Computed values

gaseous PtOBr2, name: dibromooxoplatinum | CCSD(T)//ωB97X-D3(BJ) (remark: not checked against measurements; a ground state's spin is unsure; lacks the spin-orbit correction) | vertical IE 9.92 eV
gaseous RuOBr4, name: tetrabromooxoruthenium | PBE0-D3(BJ)//ωB97X-D3(BJ) (remark: not checked against measurements) | vertical IE 9.34 eV | AIE (cation rearranges) 9.24 eV | EA_vert 3.72 eV | adiabatic electron affinity 4.30 eV | VDE (anion) 4.62 eV